First-principles data

| compound | system | method | remark | result |
|---|---|---|---|---|
| Co diffusion along the coincidence interface of Cu(111) with two sheets of 2H-MoS2 | domain-matched at 19:12 surface unit cells, 6.6° twist, MoS₂ carrying strains of -0.2% and -0.2% | rev-vdW-DF2 | the same calculation in r2SCAN missed its lab check; an idealized interface | Q along [1̄01] (formation + migration) 1.44 eV; Q along [12̄1] (formation + migration) 1.44 eV; activation energy difference relative to bulk diffusion, along the easiest direction -0.66 eV; E_a,gb(min) − E_a,bulk + ΔE_seg -0.82 eV |
| diffusive transport of tantalum along the Σ3[11̄0](111) symmetric tilt GB in rhodium (fcc) | - | DFT (r2SCAN) | this method missed its lab check | Q along [11̄0] (formation + migration) 3.36 eV; Q along [112̄] (formation + migration) 3.36 eV; activation energy difference relative to bulk diffusion, along the easiest direction -0.35 eV; E_a,gb(min) − E_a,bulk + ΔE_seg -0.43 eV |
| migration of S atoms through the bulk iridium lattice | - | DFT (r2SCAN) | this method missed its lab check | activation enthalpy of diffusion, including any defect formation enthalpy 2.72 eV |
| in-plane diffusion of C in the Σ3 (111)/[11̄0] symmetric tilt GB of BCC Mo | - | DFT (PBEsol) | the same calculation in r2SCAN missed its lab check | Q along [11̄0] (formation + migration) 2.07 eV; Q along [112̄] (formation + migration) 2.11 eV; activation energy difference relative to bulk diffusion, along the easiest direction 0.74 eV; E_a,gb(min) − E_a,bulk + ΔE_seg -1.67 eV |
| Te diffusion along the coincidence interface of Rh(111) with Al-terminated α-Al₂O₃(0001) | domain-matched at 3:1 surface unit cells, 30° twist, Al₂O₃ carrying strains of -2.2% and -2.2% | DFT (PBEsol) | the same calculation in r2SCAN missed its lab check; an idealized interface; the cell's two interfaces act on each other across the thin layer | Q along [1̄01] (formation + migration) 2.10 eV; Q along [12̄1] (formation + migration) 2.10 eV; activation energy difference relative to bulk diffusion, along the easiest direction -1.40 eV; E_a,gb(min) − E_a,bulk + ΔE_seg -2.19 eV |
| S diffusion along the Σ13 (431)[-111] symmetric tilt grain boundary in fcc Cu | - | DFT (PBEsol) | the same calculation in r2SCAN missed its lab check; may depend on the cell's width | Q along [1̄11] (formation + migration) 1.31 eV; activation energy difference relative to bulk diffusion, along the easiest direction -0.30 eV; E_a,gb(min) − E_a,bulk + ΔE_seg -1.31 eV |
| F diffusion along the Σ13 symmetric tilt grain boundary of bcc W with boundary plane (431) and tilt axis [1̄11] | - | DFT (r2SCAN) | this method missed its lab check | Q along [1̄11] (formation + migration) 0.64 eV; Q along [25̄7] (formation + migration) 2.12 eV; activation energy difference relative to bulk diffusion, along the easiest direction -0.32 eV; E_a,gb(min) − E_a,bulk + ΔE_seg -3.31 eV |
| Cu self-diffusion along the coincidence interface of Cu(111) with Ta-terminated trigonal Ta2N(0001) | domain-matched at 13:9 surface unit cells, 13.9° twist, Ta₂N carrying strains of -1.2% and -1.2% | DFT (PBEsol) | the same calculation in r2SCAN missed its lab check; an idealized interface | Q along [1̄01] (formation + migration) 1.46 eV; Q along [12̄1] (formation + migration) 1.46 eV; activation energy difference relative to bulk diffusion, along the easiest direction -0.61 eV |
| Mo diffusion along the (112̄4)[11̄00] symmetric tilt grain boundary in hcp Ru | - | DFT (PBEsol) | the same calculation in r2SCAN missed its lab check | Q along [11̄00] (formation + migration) 3.25 eV; Q along [224̄3̄] (formation + migration) 3.04 eV; activation energy difference relative to bulk diffusion, along the easiest direction -2.52 eV; E_a,gb(min) − E_a,bulk + ΔE_seg -2.69 eV |
| Al diffusion along the coincidence interface of Ru(0001) with Si-terminated 3C-SiC(111) | domain-matched at 4:3 surface unit cells, 30° twist, SiC carrying strains of 1.4% and 1.4% | DFT (r2SCAN) | this method missed its lab check; an idealized interface | Q along [21̄1̄0] (formation + migration) 3.80 eV; Q along [011̄0] (formation + migration) 3.80 eV |
| C diffusion along the coincidence interface of Mo(110) with Si-terminated 3C-SiC(111) | matched at 6:5 surface cells, rotated by 19.5°, SiC strained by 2.3% and 0.2% | RPBE | the same calculation in r2SCAN missed its lab check; an idealized interface | Q along [1̄11] (formation + migration) 1.16 eV; Q along [11̄2] (formation + migration) 1.68 eV; activation energy difference relative to bulk diffusion, along the easiest direction -0.08 eV; E_a,gb(min) − E_a,bulk + ΔE_seg -1.49 eV |
| Co diffusion along the Cu(111)/O-terminated α-quartz SiO₂(0001) coincidence interface | domain-matched at 4:1 surface unit cells, 0° twist, SiO₂ carrying strains of 2.8% and 2.8% | DFT (r2SCAN) | this method missed its lab check; an idealized interface | Q along [12̄1] (formation + migration) 1.29 eV |